DFT results

Compound, Space group, Case, Theory, Remark, Result
MgZrPtAg, F-43m, -, r2SCAN+SOC, -, electronic DOS in a window of about ±0.4 eV centered on the Fermi energy 0.597 states/eV per atom
MgCd5Se2Te4, P3m1, "As substituting for Te (site 3 of 4), 1 in 12", HSE06, -, ΔE_sub 2.17 eV
RbZn2BO3Cl2, R32, "Ge on the B site, site fraction 1/4", WC, -, net μ_spin per cell 1 μB; largest local spin magnetic moment μ_spin 0.171 μB
Ag3PTe4, Pmn21, "(1 0 0) surface plane, 4.3 Å slab", GGA-PBEsol, -, EA 4.31 eV
MoNi2, I4/mmm, -, HSE06, doubtful: it includes the strain energy of another functional's geometry, formation energy per atom 0.16 eV atom⁻¹
MgZr3Ir2NiAlGa, Pm, -, HISS, -, calculated bandgap energy 0.00 eV
IrAl3, Pnma, "Ge on the Al site (site 1 of 2), site fraction 1/24", GGA-PBEsol, -, ΔE_sub 0.71 eV
Sc5MoN6, C2/m, "(010) surface, 9.3 Å film", GGA-PBEsol, -, work function 2.54 eV